DFT results

InBi intermetallic in F4̄3m, (1 1 0) surface, 4.8 Å thick by PBE → surface energy γ 0.2 J/m^2
BiSbSeTe₂ in Cm, substitutional Br impurity at the Te site (Br(Te)) (site 1 of 4), 1 out of 12 by PBE0 (remark: doubtful) → total spin magnetic moment of the cell 0.000 Bohr magnetons, maximum spin magnetic moment on a single atom 0.000 Bohr magnetons
tin silicide SnSi₇ in P4̄m2, neutral Sn-on-Si antisite (Sn(Si)) (site 1 of 4), Si-rich limit, 32-atom supercell by PBE → E_form -0.1 eV
TlSe-type InTlSe₂, substitutional Sn impurity at the In site (Sn(In)), 1 out of 8 by SevenNet-l3i5 (machine-learned potential) → substitutional energy 0.5 eV
Ga3SbAs2 in P3m1, neutral Ga interstitial, 24-atom cell, from the pure elements by PET-OMat-S+D3(BJ) (machine-learned potential) → E_form 1.7 eV
Ga₃AsP₂ in Cmc2₁, (1 0 0) surface, 11.6 Å thick by HSE06@PBE → CBM depth below vacuum 3.6 eV
hafnium zirconium tin sulfide HfZrSnS₆ in P3m1, neutral native Hf interstitial (Hfᵢ), relative to the pure elements, supercell of 36 atoms by r2SCAN+rVV10 (remark: doubtful: it includes the strain energy of another functional's geometry) → E_form -1.9 eV
Sn₃SiGe₂C₂ in P3m1 by PBEsol → density ρ 5.908 g/cm^3, mean nearest-neighbor separation 2.201 Å, lattice constant a 3.407 Å, unit cell dimension c 15.48 Å, mean bond length at the Ge site for 4-fold coordination 2.184 Å, mean bond length at the C site for 4-fold coordination 2.104 Å
KRbBrI in P4/mmm by PBE+D3 → computed maximum gap around the Fermi energy 3.906 eV, computed E_gap (HOMO-LUMO) 3.906 eV
titanium cobalt germanide Ti₄Co₇Ge₆ in Im3̄m, neutral Ti-on-Co antisite (Ti(Co)) (6-fold site), relative to the pure elements, supercell of 34 atoms by r2SCAN (remark: doubtful: it includes the strain energy of another functional's geometry) → E_form 1.4 eV
hafnium zirconium oxide HfZrO₄ in Pc, (0 1 0) surface, 5.0 Å thick by PBEsol → ionization potential 7.3 eV
SrCdZnAs2 in P3m1, (11-20) surface, 6.5 Å film by PBEsol → computed band gap E_g 0.4 eV
titanium gallium antimonide TiGaSb in Fdd2, (1 0 0) surface, 6.7 Å thick by LDA → computed band gap E_g 0.0 eV
GaIn₄As₂Sb₃ in Cm by r2SCAN+rVV10 → computed band gap E_g 0.0 eV
Sn2S3Se in Cm, sheet, 2 layers by PBE+D3(BJ) → mean nearest-neighbor separation 2.607 Å, thickness excluding van der Waals radii 9.014 Å, mean interlayer distance 5.896 Å
strontium calcium titanium oxide SrCaTi₂O₆ in I4̄2m, neutral O vacancy defect (Vac(O)) (site 2 of 2), relative to the pure elements, supercell of 40 atoms by PBEsol → E_form 5.5 eV
cerium iron silicide CeFeSi, thin (100)-oriented layer, ca. 8 Å thick, in the ordered crystal's own setting, outermost Si sites occupied by Sn by PBEsol (remark: doubtful: the average over energy may be far from the value at the Fermi level itself, and can even change the other way) → mean density of states in a window of roughly ±0.2 eV centred on E_F 1.232 states/eV per atom
CuAl3 in P4/mmm, neutral Cu vacancy, 32-atom cell, Cu-rich by optB86b-vdW (remark: doubtful: it includes the strain energy of another functional's geometry) → E_form 0.8 eV
platinum palladium silicide Pt₃PdSi₂ in C222, neutral Pt vacancy defect (Vac(Pt)) (site 2 of 3), relative to the pure elements, supercell of 24 atoms by LDA (remark: doubtful: it includes the strain energy of another functional's geometry) → E_form 2.2 eV
SnSiO₄ in Cmmm, neutral Sn vacancy defect (Vac(Sn)), 24-atom supercell at +1.5% (001) epitaxial strain, {001} in tetragonal indexing by PBEsol → mean outward displacement of first-shell atoms from the defect site 0.122 Å, largest atomic shift in the host crystal 0.360 Å
Pb2Sn2Se3S in I4/mmm by LDA → ΔH_f -0.5 eV/atom
Li4BrCl3 in Pm-3m by r2SCAN → static dielectric constant 18
Zr3STe5 in P3m1, Se substituting for Te (site 4 of 5), 1 in 20 by r2SCAN+rVV10 → mean density of states in a window of roughly ±0.4 eV centred on E_F 0.241 states/eV per atom
TiC in R-3m, neutral C interstitial, under +3% of biaxial strain in the (111) plane, 32-atom cell, C-rich by vdW-DF (remark: doubtful: it includes the strain energy of another functional's geometry) → E_form 3.5 eV
LaPdRuSn₂ intermetallic in I4̄m2 by PET-MAD-S 1.6 (machine-learned potential) → B_0 86 GPa
Re₃S₄Cl in P1̄ by PBE+D3(BJ) → average volume per atom 20 Å^3/atom
PtNi intermetallic in C2/m by PBE → magnetic moment 0.5 μ_B/atom [lab value: PtNi (disordered, Fm-3m): saturation moment per atom 0.25 μB (disordered, vibrating sample magnetometer)]
Mo4GaS8 in F-43m, (001) surface, 4.8 Å film by PBEsol → magnetic moment 0.0 μ_B/atom
As2Se3 in P21/c, sheet, 1 layer by HSE06@PBE → computed band gap E_g 2.2 eV [lab value: bulk As2Se3 (monoclinic, P21/c): optical gap 2.0 eV (single crystal, 10 K, direct-transition fit to absorption edge)]
sodium indium fluoride NaInF₄ in R3̄m, (112̄0) surface, 3.9 Å thick by SevenNet-0 (machine-learned potential) → surface energy γ 0.2 J/m^2
α-In₂CdSe₄, neutral In vacancy defect (Vac(In)), supercell size: 28 atoms by r2SCAN → total spin magnetic moment of the cell 1 Bohr magnetons, maximum spin magnetic moment on a single atom 0.092 Bohr magnetons
sodium lithium fluoride Na₃LiF₄ in Pm3̄m by r2SCAN → computed band gap E_g 7.6 eV